Computed values

[the Bethe-Salpeter equation (on r²SCAN's bands, from HSE06's gap)] garnet-type Sr3Sc2Ge3O12, gap: HSE06: photon energy of the first bright exciton (counted from HSE06's gap) = 4.74 eV
[r²SCAN+rVV10] MgNiIn4 (001) surface (space group I4/mcm, #140), treated as non-magnetic: surface energy = 0.8 J/m2